First-principles data

Formula; System; Theory; r_min(Al–Mo) measured from the solute [Å]; Bader charge on the Al solute atom [e]; Voronoi polyhedral volume of the Al solute atom [Å3]
Al at the Σ3 (110) twist grain boundary in bcc Mo; most stable site, one solute atom per 0.84 nm²; r2SCAN; 2.70; 1.02; 15.9